We ran GGA-PBE on Ta2O5 (space group I4/mmm) and found that its D_calc is 5.436 g cm⁻³, its ⟨dNN⟩ is 1.923 angstrom, its cell length a is 5.295 angstrom, its lattice parameter c is 9.631 angstrom and its shortest Ta–X distance (X any atom) is 1.900 angstrom. In the lab, Ta2O5 (tetragonal (high)) shows a density of 8.5 g/cm³.
We ran GGA-PBEsol on Pt3LiPd (space group Cm) and found that its D_calc is 16.14 g cm⁻³ and its ⟨dNN⟩ is 2.676 angstrom.